Computed values

[HSE06] wurtzite AlN (No. 186), Zr atom occupying an Al lattice site (Zr_Al), charge -1, spin 1, about C3v symmetry, nucleus: N with 3 Al at 1.85 Å and 1 Zr at 2.34 Å, 2.34 Å from the atom with the most spin: ¹⁴N Fermi contact hyperfine constant = -2.17 MHz, ¹⁴N dipolar HFCC A_dip (A∥ = A_iso + 2A_dip) = -0.54 MHz, CQ(¹⁴N) = -0.07 MHz, net unpaired spin inside the atomic Voronoi polyhedron = 0.066 electrons, net s-electron spin within the atom's projector augmented-wave sphere = -0.002 electrons, net p-electron spin within the atom's projector augmented-wave sphere = 0.002 electrons